PET-OMat-S (machine-learned potential) predicts that Hf2Ir2Co2InGa [P-4m2] (-2% biaxial strain in the (001) plane) has an energy relative to the unstrained structure of 8.954 meV per atom and an avg. in-plane stress (+ = tension) of -4.473 GPa.